thermal ALD of ScSi on Sc/Si-terminated ScSi(010) (axes c < a < b) from Sc(N(CH3)2)3, then Si2H6, doses: 10 Pa for 2 s then 100 Pa for 10 s, with 5 s purges
functional: a mean-field microkinetic model on RPBE//rev-vdW-DF2 (worse than guessing on published processes)
remark: this model missed its lab check; the model has no silicide that is richer in Si; growth from the precursor alone may be false; the model has no sink for the precursor's carbon, so any that stays limits growth; saturation is unsure, as dense layers rebuild the surface; unlimited, CVD-like growth from an endless supply of gas, with solid C favoured
net number of Sc atoms deposited per unit area per cycle at 400 °C: 0.38 atoms/nm²